Simulation summary

Formula & Symmetry & Theory & Net magnetic moment [μB per atom] \\
\hline
Cu2MgGeSeS3 & Cm & r2SCAN & 0.00 \\
tetragonal Ca-Hg-In compound CaHg5In2 & I4/mmm & r2SCAN & 0.00 \\
tetragonal Mn-Ni-Zn compound MnNi6Zn & P4/mmm & r2SCAN & 0.84 \\
Sc3CuGa3 & C2/m & r2SCAN & 0.00 \\
tetragonal silver bismuth copper telluride Ag2BiCuTe4 & I-42m & r2SCAN+rVV10 & 0.00 \\
LiRhAl3 & Cmcm & r2SCAN+rVV10 & 0.00 \\
Fe4AlGe & P3m1 & r2SCAN & 1.58 \\
trigonal La4P2Br3 & P-3m1 & vdW-DF-cx & 0.00 \\
rhombohedral strontium zinc oxide Sr3ZnO4 & R-3c & r2SCAN & 0.00 \\
hexagonal La2O3 & P-3m1 & HSE06 & 0.00 \\
tetragonal Fe-Pt compound FePt2 & I4/mmm & r2SCAN & 1.30 \\
AgBiP2S6 & P-1 & r2SCAN+rVV10 & 0.00 \\
triclinic NaAl6Sb7Te8Cl24 & P1 & r2SCAN+rVV10 & 0.00 \\
rhombohedral perovskite LaAlO3 & - & r2SCAN+rVV10 & 0.00 \\
tetragonal Y2BC2 & I4/mmm & PBEsol & 0.00 \\
cubic Sr-Au-Bi compound Sr2AuBi & Fm-3m & r2SCAN+rVV10 & 0.00 \\